Crystal  Symmetry  System  Functional  Remark  Result
Rh  Fm-3m  free-standing 0.38 nm thick (100) film, 2 atomic layers, 300 K, current along [011]  r2SCAN  not checked against measurements; magnetic here, unlike the bulk, perhaps spuriously; functionals differ widely on its moments  ballistic conductance per width G/W at -0.2 eV relative to the Fermi level 9.23 G₀/nm; ballistic conductance per width G/W at -0.1 eV relative to the Fermi level 9.08 G₀/nm; ballistic conductance per width G/W at +0.1 eV relative to the Fermi level 10.3 G₀/nm; ballistic conductance per width G/W at +0.2 eV relative to the Fermi level 10.6 G₀/nm
hydroxylated α-cristobalite SiO2(101) with 4.9 single silanols per nm²  -  reaction O-Hf(NEtMe)3* + N2H4 → O-Hf(NEtMe)2(NHNH2)* + HNEtMe (co-reactant's ligand exchange; following O-H* + Hf(NEtMe)4 → O-Hf(NEtMe)3* + HNEtMe; the grafted Hf is bonded to one O and one OH of the surface), in-plane supercell area 1.63 nm²  r²SCAN+rVV10  this method missed its lab check on barriers; a barrierless path may exist; a higher saddle may lie on the way; a lower path may exist  activation energy from the adsorbed state 1.21 eV; TS energy vs. separated reactants 0.11 eV
gas-phase reaction Cd(OH)2 → Cd(OH) + OH  -  -  r²SCAN-D4//PBE0-D3(BJ)  not checked against measurements  reaction enthalpy for bond cleavage at 298 K 329.2 kJ/mol
CH3NCH2 on the mixed aluminum/scandium-terminated Al3Sc (111) surface  -  -  optB88-vdW//rev-vdW-DF2  the same calculation in rev-vdW-DF2 missed its lab check  adsorption energy E_ads (negative = bound) -2.06 eV; ΔEf (vs. CH4(g), NH3(g), H2(g)) 0.99 eV
gas-phase dissociation FeCpEt(CO)⁺ → FeEt(CO)⁺ (rearranged) + Cp  -  -  ωB97M-V//ωB97X-D3(BJ)  not checked against measurements; a ground state's spin is unsure; spin-contaminated  energy of dissociation at 0 K 3.43 eV
one Ga atom on free-standing pristine monolayer 1T-ZrS2  -  -  RPBE on r²SCAN+rVV10 geometries  the same calculation in r2SCAN+rVV10 missed its lab check; may not be converged  transition-state energy for penetration relative to the free atom 2.06 eV
AlBr3 adsorbed on Mo(111)  -  -  RPBE//rev-vdW-DF2  the same calculation in rev-vdW-DF2 missed its lab check on binding energies; some starts fell apart, so it may be short-lived  ΔG of adsorption at 200 °C and a pressure of 10 Pa, harmonic adsorbate model -1.74 eV; ΔG of adsorption at 300 °C and a pressure of 10 Pa, harmonic adsorbate model -1.48 eV; ΔG of adsorption at 400 °C and a pressure of 10 Pa, harmonic adsorbate model -1.22 eV
CaF2 (calcium difluoride)  Fm-3m  fluorite structure, (001)[110] shear, other stress components relaxed  r2SCAN  -  energy increase ΔE relative to the unsheared crystal at 1.4% shear strain 0.3 meV atom⁻¹; energy increase ΔE relative to the unsheared crystal at 3.5% shear strain 1.8 meV atom⁻¹; energy increase ΔE relative to the unsheared crystal at 7% shear strain 7.1 meV atom⁻¹; energy increase ΔE relative to the unsheared crystal at 10.5% shear strain 15.8 meV atom⁻¹; energy increase ΔE relative to the unsheared crystal at 14% shear strain 27.7 meV atom⁻¹; energy increase ΔE relative to the unsheared crystal at 17.5% shear strain 42.0 meV atom⁻¹
MeCHO adsorbed on hydroxylated monoclinic HfO2(-111), with 2.3 terminal OH and 2.3 bridging OH per nm²  -  molecular adsorbate, areal density 0.76 nm⁻²  r²SCAN+rVV10  not checked against measurements; a bond of the surface opens  adsorption energy (negative if bound) -1.46 eV
aqueous cleavage of the Ga-O bond of Ga(OH)2(H2O)-OSn(OH)3 (a cluster model of an oxide of In, Ga, Zn or Sn, such as IGZO or ITO) by HF2⁻  -  explicit solvation by 3 further H2O, 1 mol dm⁻³ etchant, mechanism in which the metal first coordinates the new ligand  ωB97M-V/SMD//B3LYP-D4  this method missed its lab check; includes the metal's uptake of water; the metal may hold too few waters; forms with a further bridge, which can be much lower, were left out  ΔG(separated reactants → reactant complex) at 25 °C -65.1 kJ/mol; ΔG_TS1 referenced to the separate reactants (Ga–F bond making and H transfer, T = 25 °C) -57.5 kJ/mol; ΔG(INT) relative to isolated reactants (bond unbroken, new metal-bound group other than H₂O, T = 25 °C) -80.9 kJ/mol; ΔG(isolated reactants → transition state 2) for cleavage of the Ga–O bond at 25 °C -61.5 kJ/mol; ΔG(separated reactants → product complex) at 25 °C -91.2 kJ/mol
bare Ru(0001) surface  -  full inhibitor layer of hexanethiol (bound by HexSH → C6H13S* + ½ H2), lateral cell area 1.57 nm², 5.7 molecules per square nanometre  rev-vdW-DF2//r²SCAN+rVV10  r2SCAN+rVV10 missed its lab check on layers' densities and losses  mean per-molecule reaction energy (ΔE) -2.39 eV; ΔEr of re-attaching the weakest-held molecule -2.22 eV
NH2/NH-terminated a-Si3N4 (4.3 NH2 nm⁻², 4.3 NH nm⁻²)  -  Hf atom (bonded to 4 I, and to 2 N of the surface) of intact adsorbed HfI4, adsorbed at a surface density of 0.86 × 10¹⁴ per cm²  r²SCAN+rVV10  one small patch, and a learned potential made the glass; the surface is metastable, as it has a lower form; at best metastable, as a reacted form is lower  shortest Hf–I bond 2.74 angstrom; longest Hf-I bond distance 2.87 angstrom; shortest Hf–N_surf bond distance 2.33 angstrom; d_max(Hf–N_surf) 2.34 angstrom; height above the topmost non-hydrogen atom of the adsorbate-free surface 0.9 angstrom
amorphous InGaZnO4 of low density (4.75 g/cm³)  -  O atom (bonded to 1 In, 1 Ga and 2 Zn at 1.84 to 2.20 Å), defect-free, quenched sample 1  LAK on r²SCAN geometries  such values missed their lab check; a learned potential made the glass  nuclear quadrupole coupling constant C_Q of ¹⁷O 4.03 MHz
gaseous ZrCpF3  -  -  PBE0-D3(BJ)  -  shortest Zr-C bond length (center to ligand) 2.516 angstrom; r_max(Zr–C), central atom to ligand 2.521 angstrom; r(Zr-F) between the central atom and the ligand 1.910 angstrom; IAO charge on the central Zr 1.81 e; QTAIM charge on the central Zr 2.60 e
porous OSG (SiCOH) network of composition Si27C18O45H54 with three Si atoms for every two methyl groups  -  reaction Si-CH3 + HF → Si-F + CH4 of one molecule with one Si-CH3 bond, at the bond with the most stable TS found  r²SCAN+rVV10  barely checked against measurements; the glass is a bond-switching model; probably about 0.2 eV too low, to judge by coupled cluster on molecules  barrier to reaction from the molecule's energetically most favourable state beside the bond 1.71 eV
amorphous In-Ga-Zn oxide (In:Ga:Zn = 4:2:3)  -  O atom (bonded to 1 In and 2 Zn; to 2 In and 2 Zn without the defect; 2.51 Å from the defect) at an O vacancy holding one H (charge -1; as H on metal; the missing O was bonded to 1 In, 1 Ga and 1 Zn; nearest metals Zn at 1.8 Å, In at 1.8 Å, In at 2.8 Å, In at 2.9 Å and Ga at 3.1 Å)  HSE06 on r²SCAN geometries  such values missed their lab check; a learned potential made the glass; metals trap two of the electrons, and in HSE06 such forms are almost never as stable as charge +1  nuclear quadrupole coupling constant C_Q of ¹⁷O -3.49 MHz
RuCp2 adsorbed on fluorinated rutile TiO2(110), with 5.2 terminal F and 5.2 bridging F per nm²  -  coverage 0.87 per nm², intact  HSE06-D3//r²SCAN+rVV10  not checked against measurements; its spin isn't that in which it was relaxed; the program warned about an electronic state; the gap nearly closes, so it's sensitive to the cell and method; depends on the slab's thickness; the surface is metastable, as it has a lower form  adsorption energy (negative if bound) -0.81 eV
gas-phase dissociative electron attachment e⁻ + TaF4(NHtBu) → TaF3(NHtBu) + F⁻  -  -  r²SCAN-D4//ωB97X-D3(BJ)  not checked against measurements  thermodynamic energy threshold E_thr at 0 K 2.95 eV
4-atom Cu cluster on hydroxylated α-Al2O3(0001), with 15.3 bridging OH per nm²  -  most favorable adsorption geometry found, cluster unreacted with the surface  r²SCAN+rVV10  this method missed its lab check  energy gain per atom on clustering of isolated adatoms (positive if clustering is favourable) 1.15 eV; E_detach (one atom to an isolated adatom) 1.91 eV; per-atom energy with the bulk metal as zero 1.88 eV; per-atom atomization energy of the supported cluster, to free atoms and the bare surface 2.25 eV; E_2 + E_2 − EN (adsorbed clusters, N the total number of atoms) 1.23 eV
gaseous SiH3(CF3)  -  name: (trifluoromethyl)silane  ωB97M-V//ωB97X-D3(BJ)  the ion is at best metastable  adiabatic electron affinity Eea -0.49 eV
a free-standing (010) film of 6 cation layers cut from non-polar orthorhombic (Pbcn) ZrO2  -  indexed on a 5.0 × 5.6 × 5.2 Å cell, bare  r²SCAN+rVV10  not checked against measurements; the Pbcn crystal isn't quite a minimum; the film left that phase as it relaxed, and what it became depends on the search; the k-mesh can miss a band edge  E_vac − E_VBM averaged over both surfaces 7.55 eV; χ (mean of both faces) 3.67 eV; calculated VBM–CBM gap (counting any surface states) 3.88 eV
B2 AlSc  Pm-3m  (001) single crystal, transport along [100], fully diffuse surface scattering (p = 0)  r²SCAN + a Boltzmann size-effect model  not checked against measurements; its bulk resistivity comes from a calculation that missed its lab check  electrical resistivity at T = 295 K for a square cross-section interconnect line with 5 nm width 52.7 μΩ cm; electrical resistivity at T = 295 K for a square cross-section interconnect line with 10 nm width 33.2 μΩ cm; electrical resistivity at T = 295 K for a square cross-section interconnect line with 20 nm width 23.4 μΩ cm
amorphous InGaZnO_x (In/Ga/Zn molar ratio 2/1/2)  -  O atom (neighbours Ga at 1.92 Å (which has 5 O), Zn at 2.00 Å (4 O), In at 2.04 Å (5 O)), quenched structure 2, no defects, broadening of 1 eV, energy axis shifted so the ZnO peak matches experiment  LAK with a full core hole on r²SCAN geometries  such values missed their lab check; a learned potential made the glass  E_onset (O K-edge, σ = 0.25 Mb) 531.34 eV; O K-edge absorption centroid position in the 528–548 eV window 538.67 eV; X-ray absorption peak energy Ep (O K edge, 1st of 4 peaks) 534.2 eV; absorption peak position E_peak at the O K edge (peak 2 of 4) 537.8 eV; O K-edge XAS peak energy E_peak (3rd of 4) 540.1 eV; O K-edge XAS peak position (4th of 4 peaks) 544.6 eV
reactant complex of the gas-phase reaction Ru(cyclo[CHCHCHCHN])(EtCp) + Si(NH2)4 → Ru(NHSi(NH2)3)(EtCp) + cyclo[CHCHCHCHNH]  -  singlet; second reactant: a molecular model of an amino group; surface modeled: silicon nitride  PW6B95-D3(BJ)//ωB97X-D3(BJ)  not checked against measurements  298 K enthalpy referenced to the isolated reactants -27.1 kJ/mol
CH2CNH* → CH2CN* + H* on Ni/Si-terminated NiSi(111)  -  -  rev-vdW-DF2  not checked against measurements  reaction energy with each species adsorbed separately -0.25 eV
•N≡Si2Ga center near the Si3N4 interface with polar GaN surfaces  -  1.5 Å into the amorphous Si3N4 from interface 1, the Ga face, (0001), of GaN against Si3N4, total charge 0, reaction: N• + H2 → N-H + H  HISS  one path at one site in one model; the bonds that change differ from those named; the released atom ends up bonded, not free; not checked against measurements  EFS relative to neutral DB + H2(g) -0.92 eV; reaction energy from isolated reactants to isolated products -0.55 eV
TaN  P-6m2  free-standing 1.27 nm thick (10-10) film, 10 atomic layers, unlike faces with the top one Ta-terminated  PBEsol on rescaled r²SCAN geometries  a slightly lower magnetic state may exist  DOS at EF 0.351 states/(eV atom)
Si(100)-(2×1):F with one F per dimer atom  -  etch step Cl2(g) → Cl (on a further Si) + Cl (on a further Si), with the surface's Si-Si parted (the first reaction of Cl2 near the Si-Si back bond of (*Si)SiF3; once the site has reacted with 2 F2), A_cell = 1.18 nm²  r²SCAN+rVV10  its k-points omit Γ, so the gap may be too wide  energy of the highest occupied state of the initial slab, referenced to vacuum -6.89 eV; E_LUMO − E_vac of the slab before reaction -5.26 eV
wurtzite zinc monoxide  -  Ge_Zn, charge state +2, free-carrier scattering neglected, defect concentration 1 × 10²⁰ cm⁻³, T = 300 K, RTA  r²SCAN + T-matrix and Boltzmann transport  this method missed its lab check on dopants that give free carriers; the defect's scattering is probably a little low  phonon frequency f_50 at 50% of the accumulated κph 1.9 THz; MFP at the 50% point of the phonon thermal conductivity accumulation function 120 nm
gas-phase abstraction Mo((CH3)3CN)2(N(CH3)2)2 + H → Mo(CH3C(CH2)(CH3)N)((CH3)3CN)(N(CH3)2)2 + H2  -  -  r²SCAN-D4//ωB97X-D3(BJ)  the same calculation in ωB97M-V missed its lab check on transition metals' reaction enthalpies; a species has a lower, rearranged form  heat of reaction ΔH at 298 K -21.3 kJ/mol
O3 adsorbed on bare GaN(10-10)  -  coverage 1.01 per nm², intact  ωB97M-V//r²SCAN+rVV10  not checked against measurements; at best metastable, as a reacted form is lower in r2SCAN+rVV10  adsorption energy (negative if bound) -2.93 eV
interstitial-type O defect near the boundary of non-crystalline Al2O3 on non-crystalline InGa3Zn2O8  -  0.9 Å into the amorphous InGa3Zn2O8 from interface 2, bonded to 1 Al + 1 In + 1 O at charge +2, bonded to 1 Ga + 1 In + 1 Zn at charge -2  HISS  one site in one model; includes a wider rearrangement of the stack; the defect moves or rebonds away from this site; not converged with the cell's size; its depth differs with its charge; the same calculation in HSE06 missed its lab check  Et − Ev (0/-2), a-InGa3Zn2O8 2.17 eV